First-principles data

Ru at the coincidence interface of Ir(111) with Al-terminated α-Al2O3(0001), one solute atom per 0.77 nm², matched at 3:1 surface cells, rotated by 30°, Al2O3 strained by -1.1% and -1.1% by DFT-r2SCAN (remark: not checked against measurements; an idealized interface, with no sites tried inside the Al2O3; the cell's two interfaces act on each other across the thin layer) -> solute free-surface segregation energy, Ir fracture surface vs bulk Ir substitutional site (negative if favourable) -0.09 eV
Al(acac)(CH3)2 → Al(acac)(CH3) + CH3, all adsorbed on Ru(10-11), acac: acetylacetonate by rev-vdW-DF2 (remark: this method missed its lab check) -> forward barrier E_a,fwd, referenced to the adsorbed reactant 0.11 eV, transition-state level on the energy profile, with the gas-phase reactant as zero -2.95 eV
amorphous InGaZnO4 of low density (5.24 g/cm³), hydroxyl's O at interstitial H (charge -1; with two electrons trapped on metals) by r2SCAN ΔSCF (remark: a learned potential made the glass; without the cell's charged background, about 0.2 eV higher per unit of positive charge; some sites may ionize in a larger cell; some sites aren't minima in HSE06; most sites include a lasting rearrangement of the glass; most sites are probably less stable than at charge +1) -> mean O 1s core-level binding-energy shift over 34 sites (relative to the O mean in the defect-free film) 1.03 eV, O 1s BE shift vs. the defect-free film's O mean (lowest of 34 sites) 0.05 eV, highest O 1s core-level shift among 34 sites, relative to the mean O 1s binding energy of the defect-free film 1.74 eV
BaZrO3 (Pm-3m), cubic perovskite structure, in tension along [111], other stresses relaxed by DFT-r2SCAN (remark: past the first instability in r2SCAN) -> elastic strain energy per atom under a tensile strain of 7.5% 54.5 meV atom⁻¹, elastic strain energy per atom under a tensile strain of 10% 93.8 meV atom⁻¹, elastic strain energy per atom under a tensile strain of 12.5% 142.2 meV atom⁻¹, elastic strain energy per atom under a tensile strain of 15% 198.7 meV atom⁻¹, elastic strain energy per atom under a tensile strain of 17.5% 262.7 meV atom⁻¹, elastic strain energy per atom under a tensile strain of 20% 333.3 meV atom⁻¹
Ge(001)-(2×1)-Cl surface, reaction Si2H6(g) + Cl* → SiH3* + SiH3Cl(g) (exchange with a surface group; the two bonds swap partners) at a surface Sn atom next to Ge, A = 2.56 nm² per surface cell by r2SCAN+rVV10 (remark: not checked against measurements) -> surface reaction barrier from the adsorbed reactant, E_act 1.94 eV, relative energy of the transition state (zero = separated reactants) 1.61 eV, ΔE‡_rev (adsorbed products) 2.37 eV, ΔE‡_overall, largest rise from any state to a subsequent one, desorption step included 1.94 eV
gas-phase reaction Ti(NHMe)(OMe)3 → Ti(OMe)3 + NHMe by PBE0-D3(BJ) (remark: not checked against measurements) -> entropy of reaction, ΔS_rxn (T = 298 K, P = 1 bar) 178 J/(mol K)
SiO2 on Si3N4, Si atom (bonded to 2 O at 1.65 to 1.66 Å and 2 N at 1.70 to 1.71 Å; 1.6 Å from the defect's centre; 1.3 Å into the amorphous Si3N4 from the interface) at an O vacancy (charge +2; 0.2 Å into the amorphous SiO2 from the interface) in a stack by DFT-HSE06 (remark: one small model of the interface; the defect has rebonded away from its first site) -> ground-state Si partial charge from intrinsic atomic orbitals 1.66 e
Tb-doped m-Hf0.5Zr0.5O2 (P21/c), 6.25 cat% Tb, with 1.56% compensating O vacancies, zero pressure, one Hf15Zr15Tb2O63 SQS by DFT-PBEsol (remark: not checked against measurements) -> average high-frequency dielectric constant ε_∞ 5.04
La-doped m-ZrO2 (P21/c), 6.25 cat% La, with 1.56% compensating O vacancies, lattice-matched to the polar phase's (111) plane under -3% biaxial strain, own minimum-energy orientation, cation disorder from a single Zr30La2O63 SQS by r2SCAN+rVV10 (remark: not checked against measurements) -> ΔE relative to the polar Pca2_1 film 25.5 meV per formula unit
TiN(001)/amorphous SiO2/TiN(001) with an excess of 1.7 O atoms nm⁻², Ti atom (bonded to 6 N at 1.98 to 2.37 Å; bonded to the added N; in the electrode's outer plane) at N on O's site (1.9 Å into the amorphous SiO2 from the electrode's outer plane) in a stack by PBEsol ΔSCF on r2SCAN geometries (remark: atoms' shifts narrowly missed their lab check; one small model of the interface) -> Ti 2p chemical shift relative to the same atom in the absence of the defect 0.13 eV, initial-state contribution to the Ti 2p core-level shift relative to the same atom without the defect 0.02 eV, ΔE_B^final(Ti 2p), screening term only, vs. the same atom without the defect 0.11 eV
amorphous indium-zinc oxide (5:1 In:Zn), O atom (bonded to 4 In; 3.42 Å from the defect) at interstitial H (charge -1; as H on metal; nearest metals In at 1.8 Å, In at 2.1 Å, In at 2.8 Å, In at 3.1 Å and In at 3.2 Å) by DFT-r2SCAN (remark: such values missed their lab check; a learned potential made the glass; usually not the lowest form at this charge) -> oxygen-17 quadrupolar coupling C_Q 1.44 MHz, quadrupolar asymmetry parameter η_Q 0.68
the reaction MoOCl4* → MoCl4* + O* on Si-terminated Mo3Si(110) precovered with 17.7 Mo per nm², 1.35 nm² cell by harmonic transition-state theory on RPBE//rev-vdW-DF2 (remark: the saddle has no imaginary mode on a rigid slab; may be too fast, as any rise to the separated fragments isn't counted; a reactant or product has no intact minimum) -> log10 of the reaction probability per incident gas molecule at 300 °C 0.0
single layer SnSiTe2 of SnS type (upper: Si and Te, lower: Sn and Te), relaxed from a polar initial structure by r2SCAN+rVV10 (remark: not checked against measurements; another form is lower than the polar one) -> lattice constant along the armchair (AC) axis 4.687 Å, zigzag lattice constant 4.237 Å, out-of-plane distance Δz between the two surface atomic planes 2.85 Å, off-center displacement of the metal ions along the armchair axis 0.413 Å, 2D electric polarization in the plane of the sheet 390 pC/m, ΔV (vacuum above minus vacuum below) -0.537 V
monoclinic HfO2(010) between TiN(001) electrodes with 7.5 more O per nm², Ti atom (bonded to 3 O at 1.85 to 2.17 Å, 3 N at 2.05 to 2.63 Å and 1 F at 2.47 Å; bonded to the added F; 0.9 Å outside the electrode's outer plane) at interstitial F (0.6 Å outside the electrode's outer plane) in a stack by PBEsol ΔSCF on r2SCAN geometries (remark: atoms' shifts narrowly missed their lab check; one small model of the interface; includes a wider rearrangement of the stack; atoms move off their sites) -> Ti 2p3/2 BE (vs. E_F, calibrated to one measured line) 456.64 eV, Ti 2p BE shift vs. the mean BE inside the defect-free electrode 1.07 eV, initial-state Ti 2p CLS vs. the mean electrode-interior line without the defect 0.80 eV, ΔE_B(Ti 2p), final-state component, with zero at the mean line inside the electrode of the defect-free stack 0.27 eV
otherwise clean GaAs(111)A-2×2, reaction C(CH3)3* → H* + CH2C(CH3)2(g) (β-hydride elimination; the group's β H atom goes to a surface As atom that is bonded to its site) at two bonded surface atoms (Ga-C(CH3)3 and bare As), 1.66 nm² cell by RPBE//r2SCAN+rVV10 (remark: not checked against measurements) -> energy barrier 2.17 eV, ΔE‡_rev (adsorbed products) 0.46 eV
reaction HI* → H* + I* on Ni-terminated δ-Ni2Si(100) (axes b < a < c) precovered with 6.7 I per nm², in-plane cell area 1.05 nm² by rev-vdW-DF2 (remark: this method missed its lab check on clean surfaces' barriers; the barrier may be too high, as the path starts above the reactants' lowest state; the saddle is mainly another motion than the bond's breaking; the clean surface's value is doubtful) -> ΔΔE_TS (covered − clean, each vs. gas phase) 0.42 eV
hydroxylated m-HfO2(-111) (2.3 terminal OH nm⁻², 2.3 bridging OH nm⁻²), reaction O-H* + O-SiH2(NEt2)* → (O)2SiH2* + HNEt2 (later ligand exchange; following O-H* + SiH2(NEt2)2 → O-SiH2(NEt2)* + HNEt2; the grafted Si is bonded to one O of the surface), in-plane supercell area of 1.31 nm² by r2SCAN+rVV10 (remark: other bonds change too) -> TS bond length of the new H-N bond 1.37 Å, TS bond length of the new Si-O bond 1.93 Å, TS bond length of the scissile O-H bond 1.17 Å, TS bond length of the scissile Hf-N bond 3.27 Å, TS bond length of the scissile Si-N bond 1.85 Å, lower bound on the imaginary barrier frequency ω‡ 688 cm^-1
CoSi2 (Fm-3m), dissolved Sc, rich limits set by the pure elements or spontaneous vacancies, ignoring other compounds by PBEsol on r2SCAN geometries (remark: the same calculation in r2SCAN missed its lab check; this route is in doubt) -> equilibrium E_a for Co-vacancy-assisted diffusion from the ground-state site, Co-rich 6.46 eV, Si-rich equilibrium activation enthalpy of diffusion via V_Co, with its most stable site as the zero of energy 2.12 eV
uncovered (111) face of aluminum, band of the antisymmetric Al-N stretch of N bonded to two Al and two C (mixed with the skeletal bend at N bonded to two Al and two C; one mode per cell) at the reacting site after the step SiMe3* → SiMe2* + Me* (earlier: SiMe3(NMe2) dissociates at its bond to NMe2), in-plane cell area of 1.1 nm² by rev-vdW-DF2 (remark: such values missed their lab check in r2SCAN+rVV10; the product may have lower forms) -> harmonic wavenumber 459 cm^-1
dissociation of adsorbed SiH4 into SiH3* and H* on Si-terminated MoSi2(112) (tetragonal phase) bearing 9.7 CO per nm², in-plane cell area 1.24 nm² by harmonic transition-state theory on rev-vdW-DF2 (remark: this method missed its lab check on clean surfaces' barriers; the surface itself rearranges; an adsorbed state may be short-lived; the layer has a lower arrangement that the search missed; may include a further rebuilding of the surface) -> log10 of the forward rate coefficient in s⁻¹ at 200 °C -20.4, log10 of the forward rate coefficient in s⁻¹ at 300 °C -14.8, log10 of the forward rate coefficient in s⁻¹ at 400 °C -10.9
O interstitial near the amorphous HfO2/amorphous InGa3Zn2O8 interface, depth of 0.7 Å in amorphous HfO2 from interface 1, 1 O neighbor(s) in charge state +2, 2 Hf and 2 Zn neighbor(s) in charge state -2 by DFT-r2SCAN (remark: one site in one model; a metastable level in HSE06; the glass itself may hold the carrier; includes a wider rearrangement of the stack; the same calculation in HSE06 missed its lab check) -> (-1/-2) charge transition level above the VBM of amorphous InGa3Zn2O8 0.78 eV
CoCp2 adsorbed on fluorinated bixbyite In2O3(111), with 3.4 bridging F per nm², molecularly adsorbed at 0.56 per nm² by r2SCAN+rVV10 (remark: a self-trapped state could be lower; the gap nearly closes, so it's sensitive to the cell and method; a bond of the surface opens) -> non-local dispersion part of the adsorption energy -0.49 eV
amorphous Y2O3, one He atom, at one cell's bottleneck, in a ring of 4 Y and 4 O atoms, centred 2.01 Å from the nearest atom of the undisturbed glass, closest contact He to O 2.20 Å by PBE0-D3(BJ) on r2SCAN+rVV10 geometries (remark: not checked against measurements; a learned potential made the glass) -> energy barrier for permeation from the gas phase to the highest saddle point on the most favourable path through the glass 0.58 eV, activation energy for diffusion, from the most stable site to the top of the easiest path through the glass 0.44 eV
metathesis reaction NbI5 + SiH2Cl2 → NbHI4 + SiHCl2I in the gas phase by PW6B95-D3(BJ)//ωB97X-D3(BJ) (remark: not checked against measurements) -> enthalpy of reaction at 298 K 16.1 kJ mol⁻¹